According to r2SCAN + spin-orbit coupling, tetragonal HfMnGe in P4/nmm, tetragonal has a magnetic anisotropy constant of 2.16 MJ/m³, a magnetic anisotropy energy of 0.68 meV per magnetic atom, a magnetic anisotropy field of 7.2 T, a magnetic hardness parameter of 2.18, a bound on the energy product of 114 kJ/m³ and a spin magnetisation of 0.76 T.